Simulation summary

Pd2PtSn2 (Cmc21, orthorhombic), (100) facet, film thickness 6.5 Å by DFT-r2SCAN -> WF 4.57 eV
Ti4MoN4 (I4/m, tetragonal), (100) facet, film thickness 6.6 Å by HISS -> WF 2.75 eV